Calculated properties

With PBEsol on HSE06 geometries, we obtain for Fe on Mg's site in MgO in Fm-3m (charge +2, spin 2, about D4h symmetry) a total net spin on iron atoms of 3.21 electrons, a total net spin on magnesium atoms of 0.05 electrons and a total net spin on oxygen atoms of 0.73 electrons.